Simulation summary

- hexagonal BaLa4Si3O13 [P63, no. 173], temperature: 300, mass of: Ba, mass: 226.0: Boltzmann equation in r2SCAN, with Ba's mass set to 226 relative coherence contribution to the lattice thermal conductivity at room temperature (BTE, r2SCAN, one element's mass changed) 37.46 %, relative weight of four-phonon processes in the scattering of heat-conducting phonons at room temperature after changing the mass of one atomic species (r2SCAN Boltzmann transport) 26.5 %, phonon mean free path at 50% cumulative lattice thermal conductivity at room temperature (BTE, r2SCAN, one element's mass changed) 13.4 nm, lattice thermal conductivity along the a axis at room temperature from the Boltzmann transport equation in r2SCAN with the atomic mass of one element changed 1.27 W m⁻¹ K⁻¹, b-axis lattice thermal conductivity at room temperature (BTE, r2SCAN) with the atomic mass of one element changed 1.27 W m⁻¹ K⁻¹, κ_ph ∥ c (300 K, phonon BTE, DFT-r2SCAN, modified mass for one element) 1.12 W m⁻¹ K⁻¹
- CuAu-ordered Ga0.5Al0.5N, temperature: 300, mass of: Ga, mass: 27.0: Boltzmann equation in r2SCAN, with Ga's mass set to 27 relative coherence contribution to the lattice thermal conductivity at room temperature (BTE, r2SCAN, one element's mass changed) 0.00 %, relative weight of four-phonon processes in the scattering of heat-conducting phonons at room temperature after changing the mass of one atomic species (r2SCAN Boltzmann transport) 2.0 %, phonon mean free path at 50% cumulative lattice thermal conductivity at room temperature (BTE, r2SCAN, one element's mass changed) 182.2 nm, lattice thermal conductivity along the a axis at room temperature from the Boltzmann transport equation in r2SCAN with the atomic mass of one element changed 239.77 W m⁻¹ K⁻¹, b-axis lattice thermal conductivity at room temperature (BTE, r2SCAN) with the atomic mass of one element changed 239.77 W m⁻¹ K⁻¹, κ_ph ∥ c (300 K, phonon BTE, DFT-r2SCAN, modified mass for one element) 230.02 W m⁻¹ K⁻¹
- tetragonal ZnSnN2 [P-4m2, no. 115], temperature: 300, mass of: Zn, mass: 24.3: Boltzmann equation in r2SCAN+rVV10, with Zn's mass set to 24.3 relative coherence contribution to the lattice thermal conductivity at room temperature (BTE, r2SCAN, one element's mass changed) 0.15 %, relative weight of four-phonon processes in the scattering of heat-conducting phonons at room temperature after changing the mass of one atomic species (r2SCAN Boltzmann transport) 4.3 %, phonon mean free path at 50% cumulative lattice thermal conductivity at room temperature (BTE, r2SCAN, one element's mass changed) 252.2 nm, lattice thermal conductivity along the a axis at room temperature from the Boltzmann transport equation in r2SCAN with the atomic mass of one element changed 87.67 W m⁻¹ K⁻¹, b-axis lattice thermal conductivity at room temperature (BTE, r2SCAN) with the atomic mass of one element changed 87.67 W m⁻¹ K⁻¹, κ_ph ∥ c (300 K, phonon BTE, DFT-r2SCAN, modified mass for one element) 63.49 W m⁻¹ K⁻¹
- ZrSnO4 [Cmmm], temperature: 300, mass of: Sn, mass: 28.0: Boltzmann equation in r2SCAN, with Sn's mass set to 28 relative coherence contribution to the lattice thermal conductivity at room temperature (BTE, r2SCAN, one element's mass changed) 0.98 %, relative weight of four-phonon processes in the scattering of heat-conducting phonons at room temperature after changing the mass of one atomic species (r2SCAN Boltzmann transport) 4.4 %, phonon mean free path at 50% cumulative lattice thermal conductivity at room temperature (BTE, r2SCAN, one element's mass changed) 47.1 nm, lattice thermal conductivity along the a axis at room temperature from the Boltzmann transport equation in r2SCAN with the atomic mass of one element changed 22.81 W m⁻¹ K⁻¹, b-axis lattice thermal conductivity at room temperature (BTE, r2SCAN) with the atomic mass of one element changed 25.88 W m⁻¹ K⁻¹, κ_ph ∥ c (300 K, phonon BTE, DFT-r2SCAN, modified mass for one element) 45.76 W m⁻¹ K⁻¹
- rhombohedral ZnPd3O7 [R-3, no. 148], temperature: 300, mass of: Zn, mass: 24.3: Boltzmann equation in r2SCAN, with Zn's mass set to 24.3 relative coherence contribution to the lattice thermal conductivity at room temperature (BTE, r2SCAN, one element's mass changed) 1.00 %, relative weight of four-phonon processes in the scattering of heat-conducting phonons at room temperature after changing the mass of one atomic species (r2SCAN Boltzmann transport) 7.0 %, phonon mean free path at 50% cumulative lattice thermal conductivity at room temperature (BTE, r2SCAN, one element's mass changed) 257.0 nm, lattice thermal conductivity along the a axis at room temperature from the Boltzmann transport equation in r2SCAN with the atomic mass of one element changed 67.08 W m⁻¹ K⁻¹, b-axis lattice thermal conductivity at room temperature (BTE, r2SCAN) with the atomic mass of one element changed 67.08 W m⁻¹ K⁻¹, κ_ph ∥ c (300 K, phonon BTE, DFT-r2SCAN, modified mass for one element) 10.11 W m⁻¹ K⁻¹
- pyrochlore Y2Ge2O7, temperature: 300, mass of: Y, mass: 27.0: Boltzmann equation in r2SCAN, with Y's mass set to 27 relative coherence contribution to the lattice thermal conductivity at room temperature (BTE, r2SCAN, one element's mass changed) 8.37 %, relative weight of four-phonon processes in the scattering of heat-conducting phonons at room temperature after changing the mass of one atomic species (r2SCAN Boltzmann transport) 3.0 %, phonon mean free path at 50% cumulative lattice thermal conductivity at room temperature (BTE, r2SCAN, one element's mass changed) 37.5 nm, lattice thermal conductivity along the a axis at room temperature from the Boltzmann transport equation in r2SCAN with the atomic mass of one element changed 8.41 W m⁻¹ K⁻¹, b-axis lattice thermal conductivity at room temperature (BTE, r2SCAN) with the atomic mass of one element changed 8.41 W m⁻¹ K⁻¹, κ_ph ∥ c (300 K, phonon BTE, DFT-r2SCAN, modified mass for one element) 8.41 W m⁻¹ K⁻¹
- monoclinic ordered Mg0.5Cd0.5Sb [P21/c, no. 14], temperature: 300, mass of: Mg, mass: 65.4: Boltzmann equation in r2SCAN+rVV10, with Mg's mass set to 65.4 relative coherence contribution to the lattice thermal conductivity at room temperature (BTE, r2SCAN, one element's mass changed) 9.72 %, relative weight of four-phonon processes in the scattering of heat-conducting phonons at room temperature after changing the mass of one atomic species (r2SCAN Boltzmann transport) 10.6 %, phonon mean free path at 50% cumulative lattice thermal conductivity at room temperature (BTE, r2SCAN, one element's mass changed) 81.1 nm, lattice thermal conductivity along the a axis at room temperature from the Boltzmann transport equation in r2SCAN with the atomic mass of one element changed 1.60 W m⁻¹ K⁻¹, b-axis lattice thermal conductivity at room temperature (BTE, r2SCAN) with the atomic mass of one element changed 1.41 W m⁻¹ K⁻¹, κ_ph ∥ c (300 K, phonon BTE, DFT-r2SCAN, modified mass for one element) 1.52 W m⁻¹ K⁻¹
- Ba2AlNbO6 [Fm-3m], temperature: 300, mass of: Ba, mass: 87.6: Boltzmann equation in r2SCAN, with Ba's mass set to 87.6 relative coherence contribution to the lattice thermal conductivity at room temperature (BTE, r2SCAN, one element's mass changed) 5.88 %, relative weight of four-phonon processes in the scattering of heat-conducting phonons at room temperature after changing the mass of one atomic species (r2SCAN Boltzmann transport) 4.7 %, phonon mean free path at 50% cumulative lattice thermal conductivity at room temperature (BTE, r2SCAN, one element's mass changed) 34.0 nm, lattice thermal conductivity along the a axis at room temperature from the Boltzmann transport equation in r2SCAN with the atomic mass of one element changed 9.00 W m⁻¹ K⁻¹, b-axis lattice thermal conductivity at room temperature (BTE, r2SCAN) with the atomic mass of one element changed 9.00 W m⁻¹ K⁻¹, κ_ph ∥ c (300 K, phonon BTE, DFT-r2SCAN, modified mass for one element) 9.00 W m⁻¹ K⁻¹
- rhombohedral ZnGa4P4S [R3m, no. 160], temperature: 300, mass of: S, mass: 20.0: Boltzmann equation in r2SCAN+rVV10, with S's mass set to 20 relative coherence contribution to the lattice thermal conductivity at room temperature (BTE, r2SCAN, one element's mass changed) 0.42 %, relative weight of four-phonon processes in the scattering of heat-conducting phonons at room temperature after changing the mass of one atomic species (r2SCAN Boltzmann transport) 12.1 %, phonon mean free path at 50% cumulative lattice thermal conductivity at room temperature (BTE, r2SCAN, one element's mass changed) 317.0 nm, lattice thermal conductivity along the a axis at room temperature from the Boltzmann transport equation in r2SCAN with the atomic mass of one element changed 42.90 W m⁻¹ K⁻¹, b-axis lattice thermal conductivity at room temperature (BTE, r2SCAN) with the atomic mass of one element changed 42.90 W m⁻¹ K⁻¹, κ_ph ∥ c (300 K, phonon BTE, DFT-r2SCAN, modified mass for one element) 34.12 W m⁻¹ K⁻¹
- SrLa2Al2O7 [I4mm], temperature: 300, mass of: Sr, mass: 138.9: Boltzmann equation in r2SCAN, with Sr's mass set to 138.9 relative coherence contribution to the lattice thermal conductivity at room temperature (BTE, r2SCAN, one element's mass changed) 7.43 %, relative weight of four-phonon processes in the scattering of heat-conducting phonons at room temperature after changing the mass of one atomic species (r2SCAN Boltzmann transport) 7.3 %, phonon mean free path at 50% cumulative lattice thermal conductivity at room temperature (BTE, r2SCAN, one element's mass changed) 29.6 nm, lattice thermal conductivity along the a axis at room temperature from the Boltzmann transport equation in r2SCAN with the atomic mass of one element changed 9.47 W m⁻¹ K⁻¹, b-axis lattice thermal conductivity at room temperature (BTE, r2SCAN) with the atomic mass of one element changed 9.47 W m⁻¹ K⁻¹, κ_ph ∥ c (300 K, phonon BTE, DFT-r2SCAN, modified mass for one element) 5.46 W m⁻¹ K⁻¹
- Na2Ga3N3H2 [R3m], temperature: 300, mass of: Na, mass: 7.0: Boltzmann equation in r2SCAN, with Na's mass set to 7 relative coherence contribution to the lattice thermal conductivity at room temperature (BTE, r2SCAN, one element's mass changed) 0.38 %, relative weight of four-phonon processes in the scattering of heat-conducting phonons at room temperature after changing the mass of one atomic species (r2SCAN Boltzmann transport) 5.1 %, phonon mean free path at 50% cumulative lattice thermal conductivity at room temperature (BTE, r2SCAN, one element's mass changed) 71.7 nm, lattice thermal conductivity along the a axis at room temperature from the Boltzmann transport equation in r2SCAN with the atomic mass of one element changed 46.00 W m⁻¹ K⁻¹, b-axis lattice thermal conductivity at room temperature (BTE, r2SCAN) with the atomic mass of one element changed 46.00 W m⁻¹ K⁻¹, κ_ph ∥ c (300 K, phonon BTE, DFT-r2SCAN, modified mass for one element) 3.39 W m⁻¹ K⁻¹
- rhombohedral Cs2Rb6AuIn11 [R-3c, no. 167], temperature: 300, mass of: Au, mass: 300.0: Boltzmann equation in r2SCAN, with Au's mass set to 300 relative coherence contribution to the lattice thermal conductivity at room temperature (BTE, r2SCAN, one element's mass changed) 35.90 %, relative weight of four-phonon processes in the scattering of heat-conducting phonons at room temperature after changing the mass of one atomic species (r2SCAN Boltzmann transport) 14.1 %, phonon mean free path at 50% cumulative lattice thermal conductivity at room temperature (BTE, r2SCAN, one element's mass changed) 18.5 nm, lattice thermal conductivity along the a axis at room temperature from the Boltzmann transport equation in r2SCAN with the atomic mass of one element changed 0.22 W m⁻¹ K⁻¹, b-axis lattice thermal conductivity at room temperature (BTE, r2SCAN) with the atomic mass of one element changed 0.22 W m⁻¹ K⁻¹, κ_ph ∥ c (300 K, phonon BTE, DFT-r2SCAN, modified mass for one element) 0.21 W m⁻¹ K⁻¹
- sulvanite-type Cu3VTe4 [P-43m, no. 215], temperature: 300, mass of: V, mass: 181.0: Boltzmann equation in r2SCAN+rVV10, with V's mass set to 181 relative coherence contribution to the lattice thermal conductivity at room temperature (BTE, r2SCAN, one element's mass changed) 1.00 %, relative weight of four-phonon processes in the scattering of heat-conducting phonons at room temperature after changing the mass of one atomic species (r2SCAN Boltzmann transport) 9.0 %, phonon mean free path at 50% cumulative lattice thermal conductivity at room temperature (BTE, r2SCAN, one element's mass changed) 90.5 nm, lattice thermal conductivity along the a axis at room temperature from the Boltzmann transport equation in r2SCAN with the atomic mass of one element changed 5.78 W m⁻¹ K⁻¹, b-axis lattice thermal conductivity at room temperature (BTE, r2SCAN) with the atomic mass of one element changed 5.78 W m⁻¹ K⁻¹, κ_ph ∥ c (300 K, phonon BTE, DFT-r2SCAN, modified mass for one element) 5.78 W m⁻¹ K⁻¹
- monoclinic Cs3SrSiS4Br [P21/c, no. 14], temperature: 300, mass of: Br, mass: 126.9: Boltzmann equation in r2SCAN, with Br's mass set to 126.9 relative coherence contribution to the lattice thermal conductivity at room temperature (BTE, r2SCAN, one element's mass changed) 65.04 %, relative weight of four-phonon processes in the scattering of heat-conducting phonons at room temperature after changing the mass of one atomic species (r2SCAN Boltzmann transport) 24.9 %, phonon mean free path at 50% cumulative lattice thermal conductivity at room temperature (BTE, r2SCAN, one element's mass changed) 1.2 nm, lattice thermal conductivity along the a axis at room temperature from the Boltzmann transport equation in r2SCAN with the atomic mass of one element changed 0.16 W m⁻¹ K⁻¹, b-axis lattice thermal conductivity at room temperature (BTE, r2SCAN) with the atomic mass of one element changed 0.24 W m⁻¹ K⁻¹, κ_ph ∥ c (300 K, phonon BTE, DFT-r2SCAN, modified mass for one element) 0.24 W m⁻¹ K⁻¹
- monoclinic Tl4HgZn5Te8 [C2, no. 5], temperature: 300, mass of: Hg, mass: 65.4: Boltzmann equation in r2SCAN, with Hg's mass set to 65.4 relative coherence contribution to the lattice thermal conductivity at room temperature (BTE, r2SCAN, one element's mass changed) 37.97 %, relative weight of four-phonon processes in the scattering of heat-conducting phonons at room temperature after changing the mass of one atomic species (r2SCAN Boltzmann transport) 19.1 %, phonon mean free path at 50% cumulative lattice thermal conductivity at room temperature (BTE, r2SCAN, one element's mass changed) 28.4 nm, lattice thermal conductivity along the a axis at room temperature from the Boltzmann transport equation in r2SCAN with the atomic mass of one element changed 0.38 W m⁻¹ K⁻¹, b-axis lattice thermal conductivity at room temperature (BTE, r2SCAN) with the atomic mass of one element changed 0.37 W m⁻¹ K⁻¹, κ_ph ∥ c (300 K, phonon BTE, DFT-r2SCAN, modified mass for one element) 0.47 W m⁻¹ K⁻¹
- Rb2ZnSiTe4 [I-42m], temperature: 300, mass of: Rb, mass: 204.4: Boltzmann equation in r2SCAN, with Rb's mass set to 204.4 relative coherence contribution to the lattice thermal conductivity at room temperature (BTE, r2SCAN, one element's mass changed) 8.16 %, relative weight of four-phonon processes in the scattering of heat-conducting phonons at room temperature after changing the mass of one atomic species (r2SCAN Boltzmann transport) 14.1 %, phonon mean free path at 50% cumulative lattice thermal conductivity at room temperature (BTE, r2SCAN, one element's mass changed) 8.9 nm, lattice thermal conductivity along the a axis at room temperature from the Boltzmann transport equation in r2SCAN with the atomic mass of one element changed 0.54 W m⁻¹ K⁻¹, b-axis lattice thermal conductivity at room temperature (BTE, r2SCAN) with the atomic mass of one element changed 0.54 W m⁻¹ K⁻¹, κ_ph ∥ c (300 K, phonon BTE, DFT-r2SCAN, modified mass for one element) 1.60 W m⁻¹ K⁻¹